Task: estimate the ωB97M-V//ωB97X-D3(BJ) result for gaseous Ru(iPr-amd)(CO)2 (name: dicarbonyl(N,N'-diisopropylacetamidinato)ruthenium) (remark: not checked against measurements; a ground state's spin is unsure).
Answer: adiabatic ionization energy 6.90 eV